Calculated properties

We ran DFT-r2SCAN on V₂MoO₈ [Cmm2] (+2% (001) biaxial strain, out-of-plane dimension fixed) (remark: doubtful: two programs disagree under PBEsol) and found that its calculated band gap is 1.20 eV.